a-La2O3/a-HfO2 interface with a nearby oxygen vacancy, distance to interface 1 = 0.5 Å, in a-HfO2, nearest neighbors 2 × Hf, 2 × La by HSE06 (remark: one site in one model; the glass itself may hold the carrier; this method missed its lab check) → thermodynamic charge-state transition energy (0/-1) measured from the valence band top of amorphous La2O3 4.29 eV, trap level (0/-1) below EC of a-La2O3 0.43 eV, thermodynamic charge-state transition energy (0/-1) measured from the valence band top of amorphous HfO2 4.97 eV, trap level (0/-1) below EC of a-HfO2 0.58 eV, thermodynamic charge-state transition energy (-1/-2) measured from the valence band top of amorphous La2O3 4.41 eV, trap level (-1/-2) below EC of a-La2O3 0.32 eV
gaseous SnCl4(NCMe), name: (acetonitrile)tetrachlorotin by G0W0@ωB97X-D3(BJ)//ωB97X-D3(BJ) (remark: not checked against measurements) → vertical ionization energy from occupied level 2 (counted from the HOMO, degenerate levels as one) 11.6 eV, vertical ionization energy from occupied level 3 (counted from the HOMO, degenerate levels as one) 12.0 eV, vertical ionization energy from occupied level 4 (counted from the HOMO, degenerate levels as one) 12.5 eV, vertical ionization energy from occupied level 5 (counted from the HOMO, degenerate levels as one) 13.6 eV, vertical ionization energy from occupied level 6 (counted from the HOMO, degenerate levels as one) 13.9 eV, vertical ionization energy from occupied level 7 (counted from the HOMO, degenerate levels as one) 15.4 eV